Simulation summary

formula; case; functional; remark; transition-state Bader charge summed over all atoms of the incoming gas [e]; total Bader charge of the gas-derived atoms in the adsorbed product state [e]
clean rutile-type GeO2(110); etch step COF2(g) → COF (on 1 O) + F (on 1 Ge) (COF2 breaking its C-F bond), cell area 1.07 nm²; r2SCAN+rVV10; "sensitive to the slab's thickness; charges from the smooth valence density"; -0.11; -0.14
bare β-Si3N4(10-10); etch step CH2F2(g) → CH2F (on 1 N) + F (on 1 Si), with the surface's N-Si parted (CH2F2 breaking its C-F bond), 1.32 nm² cell; r2SCAN+rVV10; charges from the smooth valence density; -0.04; -0.44